DFT results

DFT (r2SCAN) run on HfNb7Si8O32 (I-42m) finished: bulk modulus B_0 = 220 GPa
r²SCAN+rVV10 run on KZn(CO3)F (P-6c2) finished: crystallographic density D_x = 3.42 g/cm3, decomposition energy (negative if stable) = -24 meV atom⁻¹, E_coh = 4.86 eV atom⁻¹
r²SCAN+U run on Ba16Mn7SnO32 (C2/m) (remark: the magnetic order is undecided) finished: highest magnetic moment on any atom = 2.64 μB, saturation magnetisation μ_0M_s = 0.04 T, energy advantage of parallel spin alignment over the best alternative arrangement = -23 meV per magnetic atom
r²SCAN+rVV10 run on CdC6H6O6N2·5H2O (C2/c) finished: shear modulus of elasticity = 10 GPa, tensile modulus = 26 GPa
DFT (r2SCAN) run on SrAg26F27 (Fm-3m) finished: crystallographic density D_x = 6.95 g/cm3, decomposition energy (negative if stable) = 44 meV atom⁻¹, E_coh = 3.11 eV atom⁻¹, density of states at the Fermi energy = 0.04 per eV per atom
DFT (r2SCAN) run on Pb2IrO6 (Pnnm) finished: shear modulus of elasticity = 41 GPa, tensile modulus = 106 GPa
DFT (r2SCAN) run on ScMnPt2 (P4/mmm), neutral Pt vacancy finished: change in net spin moment caused by a single vacancy = 0.00 μB
r²SCAN+rVV10 run on Ba2CuGa (R3m) finished: calculated bandgap energy = 0.0 eV
DFT (r2SCAN) run on Ti4WIr3 (I4/mmm), (100) surface plane finished: surface energy = 2.4 J m⁻²
hybrid DFT (HSE06) run on PbIn2O5 (Cmcm) finished: calculated smallest direct gap = 1.86 eV, bandgap calculated with spin–orbit coupling (SOC) = 1.70 eV, crystallographic density D_x = 7.26 g/cm3, decomposition energy (negative if stable) = 31 meV atom⁻¹
DFT (r2SCAN) run on Sr15MgSc32O64 (Fmm2) finished: net magnetic moment μ = 0.0 μB/atom
G0W0 with the Bethe-Salpeter equation (from r²SCAN) run on Mg8Cd3SnS12 (P1) finished: G0W0-BSE energy of the first direct exciton = 2.59 eV, calculated binding energy of the exciton associated with the optical gap = 0.60 eV
RPBE run on HfPd6Ge (P4/mmm), (112) surface plane finished: adsorption energy of atomic hydrogen at the GGA-RPBE level = -0.49 eV, adsorption energy of atomic sulfur at the GGA-RPBE level = -1.60 eV, DFT-RPBE ΔΔE_ads(H − S) = 1.11 eV
DFT (r2SCAN) run on CaTlBi2 (P4/mmm) finished: E_f = -0.4 eV atom⁻¹
DFT (r2SCAN) run on K3U2O7 (I4/mmm) finished: calculated bandgap of the Li-filled structure = 1.17 eV
r²SCAN, averaged at 300 K, over all directions run on dolomite-type MgSn(BO3)2 finished: direction-averaged hole mass = 3.42 m₀
DFT (r2SCAN) run on delafossite AgAlO2 (R-3m) finished: bulk modulus B_0 = 175 GPa
r²SCAN+rVV10 run on aragonite CaCO3 (Pnma) finished: E_f = -2.5 eV atom⁻¹ [experiment: formation enthalpy -1207 kJ/mol (BaCO3 type, 298 K)]
DFT (r2SCAN) run on ZrGe2 (Cmcm), (001) surface plane finished: WF = 4.2 eV
hybrid DFT (HSE06) run on ordered Sn0.5Ge0.5O2 (I41md) finished: calculated bandgap energy = 3.1 eV
DFT (r2SCAN) run on YNiCu (Cmcm) (remark: −2.24 eV on another face) finished: r²SCAN adsorption energy of CO = -2.02 eV
r²SCAN+U run on ZnMnO(AsO4) (Pnma) finished: shear modulus of elasticity = 29 GPa, tensile modulus = 75 GPa
hybrid DFT (HSE06) run on V3Si2O8 (Cmce) finished: calculated smallest direct gap = 1.77 eV
r²SCAN+rVV10 run on Sc6O (R-3), (2-1-13) surface plane finished: surface energy = 1.3 J m⁻²